DFT results

We ran sX-LDA on ordered PtSe$_{0.75}$S$_{1.25}$ in #156 (remark: doubtful: the gap is so narrow that the bands may be crossed or inverted) and found that its theoretical smallest valence-to-conduction band gap at the same k-point is 0.648 eV.